{"formula": "Cl/Si0.5Ge0.5(100)-(2×1) at a coverage of 1 Cl per dimer atom", "case": "one impact of a neutral 25 eV Ar atom, incident along the normal, aimed at a point 0.1 Å from the middle of the widest gap between the top atoms, on a line that passes 1.85 Å from Ge 1.2 Å below the top and 0.23 Å from Ge 2.5 Å below the top, slab at 0 K", "xc": "r²SCAN molecular dynamics", "remark": "one trajectory, not a mean", "maximum Cl recoil energy in the slab [eV]": 0.13}